Calculated properties

PET-OMat-S (machine-learned potential) gives a neutral vacant Au site (VAu) (site 4 of 4) in tetragonal Ba2Au5Ge3 (P-4m2) (30-atom supercell, referenced to the pure elements) a formation enthalpy of 0.7 eV.

r2SCAN predicts that the (100) surface of Hf4CN (I41md) (11.3 Å film) has a γ_surf of 2.4 J/m².